{"formula": "Mg3InHf4Co6", "sg": "Pm", "xc": "r²SCAN", "average nearest-neighbor distance at the 13-coordinate In site [Å]": 2.855}